Simulation summary

Ba$_{3}$SrNb$_{2}$O$_{9}$ in P6$_{3}$/mmc, hexagonal, under biaxial strain of +3% in the (0001) plane by r²SCAN -> energy relative to the unstrained cell 14.65 meV/atom, mean in-plane stress, positive in tension 4.768 GPa
SrNb$_{2}$O$_{5}$ in Cmmm, orthorhombic by LDA (remark: doubtful: it includes the strain energy of another functional's geometry) -> formation energy -3.3 eV per atom
Co$_{5}$B$_{2}$ in Cmmm, orthorhombic by rVV10 (remark: doubtful: it relaxed to a cell whose proportions differ from the given one's by over 8%) -> theoretical band gap 0.0 eV
Ar in Fm$\bar{3}$m, cubic, P = 4 GPa by r2SCAN+rVV10 -> volume 26 Å³ per atom
WMoSSe$_{3}$ in Pm, monoclinic, uniaxial strain ε = -0.8% along [010] by rev-vdW-DF2 (remark: doubtful) -> mean electron effective mass 0.63 electron masses
VMo$_{2}$Si$_{3}$C$_{6}$ in P3m1, trigonal by HSE06 (remark: doubtful: it includes the strain energy of another functional's geometry) -> formation energy 0.1 eV per atom
Co$_{3}$Ga in Cmcm, orthorhombic, keeping the Co$_{3}$Si lattice by PET-OMat-S (machine-learned potential) -> bulk modulus 219 GPa
Rb$_{3}$SbTe$_{4}$ in I$\bar{4}$3m, cubic by PBEsol -> Young's modulus (Hill average) 13.61 GPa, Poisson's ratio (Hill average) 0.354, longitudinal speed of sound in a polycrystal 2.177 km/s, transverse speed of sound in a polycrystal 1.035 km/s, elastic Debye temperature 101.9 K
Pb$_{2}$ScBiO$_{6}$ in R$\bar{3}$, rhombohedral by r²SCAN -> volume 14 Å³ per atom
AgNiI$_{4}$ in C2, monoclinic by PBEsol -> volume 34 Å³ per atom
Hf$_{2}$CoSi$_{2}$ in C2/m, monoclinic, +3% biaxial strain parallel to (001), zero out-of-plane strain by SevenNet-0 (machine-learned potential) -> energy relative to the unstrained cell 29.82 meV/atom, mean in-plane stress, positive in tension 9.454 GPa
HfNb$_{3}$N$_{2}$ in P4mm, tetragonal by PBEsol -> formation energy -1.0 eV per atom
TiNb2Mo3 in Cmmm by PET-MAD-S 1.6 (machine-learned potential) -> lowest optical phonon at the zone centre (negative if imaginary) 124.7 cm⁻¹
PbMg₃SrN₄ in Cm by WC (remark: doubtful: the gap is so narrow that the bands may be inverted) -> mean electron effective mass 0.08 electron masses
Ga₂CrTeO₈ in Cmmm, +1.2% equibiaxial strain in (001) by HSE06 -> net magnetic moment 0.2 μB per atom
C20H8Se2 in P21/c by r2SCAN+D3(BJ) -> formation energy 0.0 eV per atom
LiTmNiSn in F$\bar{4}$3m, cubic by r²SCAN -> net magnetic moment 0.5 μB per atom
Li₄Rb₃KTe₄ in Pmm2, No. 25 by PBEsol -> volume 31 Å³ per atom
InGa$_{3}$PSb$_{3}$ in Amm2, orthorhombic, under biaxial strain of -1.5% in the (100) plane by HSE06 (remark: doubtful) -> extinction coefficient at 589 nm 0.607
BeCdHgSe$_{3}$ in Cm, monoclinic by r²SCAN -> formation energy -0.6 eV per atom
LaTaSbO6 in P312, on the lattice of LaRuSbO6 by PBEsol -> mean distance to the nearest neighbour 2.041 Å, mean distance from the Ta site to its 6 nearest neighbours 1.987 Å
ZnSn$_{2}$O$_{5}$ in C2/c, monoclinic by HSE06 -> theoretical smallest direct gap 2.871 eV
MgSc2Se4 in P-42m by PET-OMat-S (machine-learned potential) -> volume 30 Å³ per atom
Rb$_{2}$SnSeTe in P2$_{1}$/m, monoclinic by PBEsol -> volume 41 Å³ per atom
YSn$_{2}$ in Cmcm, orthorhombic, under biaxial strain of +2.4% in the (001) plane by PBEsol -> theoretical band gap 0.0 eV
NaLiGeTeO6 in R3, -1% biaxial strain in the (0001) plane by GLLB-SC -> theoretical smallest direct gap 6.554 eV
Ga$_{2}$AlN$_{3}$ in Cm, monoclinic, Cm chemical order, 39% hetero-pairs by r2SCAN+rVV10 (remark: doubtful: it includes the strain energy of another functional's geometry) -> formation energy -1.1 eV per atom
IrCo2NiAl4 in R-3m by PBEsol -> net magnetic moment 0.2 μB per atom
chalcopyrite ZnSiP$_{2}$, under biaxial strain of +0.8% in the (001) plane by HSE06 -> mean electron effective mass 0.34 electron masses [measured: unstrained ZnSiP2 (I-42d): electron mass 0.11 m_e (300 K, Hall effect)]
SiBi$_{4}$Se$_{7}$ in P$\bar{3}$m1, trigonal, under biaxial strain of -3% in the (0001) plane by r2SCAN+rVV10 -> volume 27 Å³ per atom
CsBiSSe in R3m, rhombohedral by PBEsol -> bulk modulus 38 GPa
RbBeP in P6$_{3}$/mmc, hexagonal by r²SCAN -> mean electron effective mass 0.37 electron masses